## C15 Cr₂Nb, arsenic substitutional on chromium (AsCr), substituted fraction x = 1/16
DFT-PBEsol results
DOS near E_F (about ±0.4 eV): 1.002 states/eV per atom

## scandium iridium selenide (Sc₆IrSe₂) (#189)
rVV10 results
DOS near E_F (about ±0.4 eV): 1.054 states/eV per atom

## gadolinium manganese copper oxide (GdMn₄Cu₃O₁₂) (#204), neutral manganese antisite on the copper site (MnCu), 40 atoms/cell
DFT-PBEsol results
DOS near E_F (about ±0.4 eV): 0.371 states/eV per atom
electron spin polarization in an energy window around E_F: 11.17 %
total spin moment m_s of the cell: 37.39 μ_B
largest local magnetic moment (spin contribution): 6.910 μ_B

## Hf3Ta2S5Se5 (P3m1), neutral Cu interstitial, 45-atom cell
rev-vdW-DF2 results
DOS near E_F (about ±0.4 eV): 0.367 states/eV per atom

## In₂ZnPdPt₂Hf₃ (#8)
DFT-PBEsol results
remark: doubtful: it relaxed to a cell whose proportions differ from the given one's by over 8%
DOS near E_F (about ±0.4 eV): 0.394 states/eV per atom

## Ti₂Si₂MoC₅ (#160), neutral titanium antisite on the silicon site (TiSi) (site 2 of 2), 40 atoms/cell
mBEEF results
DOS near E_F (about ±0.4 eV): 0.297 states/eV per atom

## zirconium titanium selenide (ZrTiSe₄) (#10), carbon substitutional on selenium (CSe) (next to 1 Ti and 2 Zr), substituted fraction x = 1/16
hybrid DFT (HSE06) results
DOS near E_F (about ±0.4 eV): 0.267 states/eV per atom

## Co₄Fe₂Si₃Ge (#25)
DFT (r2SCAN) results
DOS near E_F (about ±0.4 eV): 0.607 states/eV per atom
electron spin polarization in an energy window around E_F: -23.13 %
largest local magnetic moment (spin contribution): 2.551 μ_B

## PtSnS₃Te (#8), neutral sulfur vacancy defect (VS) (site 3 of 6), 24 atoms/cell
r2SCAN+D3(BJ) results
DOS near E_F (about ±0.4 eV): 0.138 states/eV per atom

## Pd₂SrSiAs (#107), neutral palladium interstitial (Pdᵢ), 25 atoms/cell
DFT (r2SCAN) results
DOS near E_F (about ±0.4 eV): 0.428 states/eV per atom

## MgPd₅AlGa intermetallic (#42)
AM05 results
DOS near E_F (about ±0.4 eV): 0.350 states/eV per atom

## Ta₂LaSi₂C (#123)
DFT (r2SCAN) results
DOS near E_F (about ±0.4 eV): 0.500 states/eV per atom

## Mg₂FePd₉ intermetallic (#123)
DFT (r2SCAN) results
DOS near E_F (about ±0.4 eV): 0.777 states/eV per atom
electron spin polarization in an energy window around E_F: -19.91 %
largest local magnetic moment (spin contribution): 3.548 μ_B

## La₁₄YAl intermetallic (#123)
DFT-PBEsol results
DOS near E_F (about ±0.4 eV): 1.438 states/eV per atom

## Fe2CoRu5Ga8 (I4/mmm)
DFT (r2SCAN) results
remark: doubtful
DOS near E_F (about ±0.4 eV): 0.572 states/eV per atom
electron spin polarization in an energy window around E_F: -20.72 %
largest local magnetic moment (spin contribution): 2.418 μ_B
ΔE_mix vs. P4/mmm FeCo₃Ga₄ and P4/mmm FeRu₃Ga₄: 3.499 meV per atom

## Au₄AgCu₂ intermetallic (#55)
r2SCAN+D3(BJ)-ATM results
DOS near E_F (about ±0.4 eV): 0.294 states/eV per atom

## Mg2VO4 (Fd-3m), Na substituting for Mg, 1 in 8
DFT (r2SCAN) results
DOS near E_F (about ±0.4 eV): 0.307 states/eV per atom
electron spin polarization in an energy window around E_F: 99.94 %
total spin moment m_s of the cell: 3 μ_B
largest local magnetic moment (spin contribution): 0.914 μ_B

## strontium zinc antimonide (SrZn₃Sb₃) (#148), neutral zinc interstitial (Znᵢ), 28 atoms/cell
r2SCAN+D3(BJ) results
DOS near E_F (about ±0.4 eV): 0.219 states/eV per atom

## TiRuAl₅ intermetallic (#123), niobium substitutional on titanium (NbTi), substituted fraction x = 1/4
DFT-PBEsol results
DOS near E_F (about ±0.4 eV): 0.433 states/eV per atom

## ZrCu4Zn (F-43m), neutral Zr-on-Cu antisite, 24-atom cell
DFT (LDA) results
DOS near E_F (about ±0.4 eV): 0.470 states/eV per atom

## barium arsenide (Ba₄As) (#221)
DFT-PBEsol results
DOS near E_F (about ±0.4 eV): 1.368 states/eV per atom
shear modulus (VRH average): 9.17 GPa
Young's modulus (Voigt–Reuss–Hill average): 23.34 GPa
single-crystal elastic constant C11: 40.20 GPa
single-crystal elastic constant C12: 5.49 GPa
single-crystal elastic constant C44: 5.81 GPa

## Ni9Sn2Sb (I4/mmm), neutral Ni vacancy (site 3 of 4), 48-atom cell
DFT-PBEsol results
DOS near E_F (about ±0.4 eV): 0.857 states/eV per atom

## MgZr₆Al intermetallic (#123), indium substitutional on magnesium (InMg), substituted fraction x = 1/4
AM05 results
DOS near E_F (about ±0.4 eV): 0.935 states/eV per atom

## Mg2ZnHgF4 (P2/m)
DFT (r2SCAN) results
DOS near E_F (about ±0.4 eV): 0.112 states/eV per atom
ΔE_mix vs. R-3m MgHgF₂ and R-3m MgZnF₂: 0.487 meV per atom

## Mg₃NbFe₈ intermetallic (#8), platinum substitutional on iron (PtFe) (site 3 of 4), substituted fraction x = 1/24
DFT (r2SCAN) results
DOS near E_F (about ±0.4 eV): 0.666 states/eV per atom
electron spin polarization in an energy window around E_F: -35.01 %
total spin moment m_s of the cell: 51.23 μ_B
largest local magnetic moment (spin contribution): 2.717 μ_B

## Ti₃Pd₅ intermetallic (#123), beryllium substitutional on palladium (BePd) (next to 2 Pd and 8 Ti), 20% Be doping
DFT (r2SCAN) results
DOS near E_F (about ±0.4 eV): 0.503 states/eV per atom

## lanthanum yttrium gallium nitride (La₂YGaN) (#123), neutral yttrium interstitial (Yᵢ), 30 atoms/cell
HSEsol results
DOS near E_F (about ±0.4 eV): 0.408 states/eV per atom

## Hf₃V₈Mo intermetallic (#8), neutral hafnium vacancy defect (Va_Hf) (next to 3 Hf, 1 Mo and 12 V), 36 atoms/cell
HISS results
DOS near E_F (about ±0.4 eV): 0.792 states/eV per atom

## magnesium nickel silicide (Mg₂Ni₃Si) (#166), neutral nickel antisite on the silicon site (NiSi), 24 atoms/cell
DFT-PBEsol results
DOS near E_F (about ±0.4 eV): 0.625 states/eV per atom

## Ag₃SiTe₄ (#31)
SOGGA results
DOS near E_F (about ±0.4 eV): 0.524 states/eV per atom

## Mg₄Sc₃Ag intermetallic (#123), hafnium substitutional on scandium (HfSc) (14-fold site), substituted fraction x = 1/12
DFT-PBEsol results
DOS near E_F (about ±0.4 eV): 0.833 states/eV per atom

## Ba₄AgZn₃ intermetallic (#25), neutral silver vacancy defect (VAg), 32 atoms/cell
HISS results
DOS near E_F (about ±0.4 eV): 0.834 states/eV per atom